Simulation summary

r2SCAN+SOC gives a Pb-on-In substitution (Pb$_{\mathrm{In}}$) (6-fold site) in In$_3$Pd$_2$ in P-3m1, No. 164 (1/18 substitution) (remark: doubtful: it includes the strain energy of another functional's geometry) an energy of substitution of 0.99 eV.
PBEsol predicts that Y$_3$LaPo$_4$ in Pm-3m, No. 221 has a formation enthalpy of -1.03 eV per atom.
WC predicts that Y2Co3Rh in R-3m (remark: not the ground state) has a net spin moment of 0.38 μB per atom.
HSE06 predicts that the (11-20) InTi$_4$GeN$_2$ surface in P-6m2, No. 187 (6.0-Å-thick slab) has a workfunction of 3.53 eV.
r2SCAN predicts that the (110) Pd$_5$Sc$_4$Ca surface in P4/mmm, No. 123 (9.4-Å-thick slab) has a DOS near E$_F$ (about ±0.2 eV) of 0.597 states/eV per atom.
r2SCAN+SOC gives the (010) Hf$_2$YCa$_3$As$_6$ surface in C2/m, No. 12 (11.9-Å-thick slab) a DOS near E$_F$ (about ±0.2 eV) of 0.351 states/eV per atom.
r2SCAN+SOC gives the (001) surface of Ba4AgGe in C2/c (9.2 Å film) a DOS near E$_F$ (about ±0.2 eV) of 0.911 states/eV per atom.
TPSS gives a neutral Sc self-interstitial (Sc$_{\mathrm{i}}$) in FeScSi in P4/nmm, No. 129 (supercell of 24 atoms) a DOS near E$_F$ (about ±0.4 eV) of 0.723 states/eV per atom.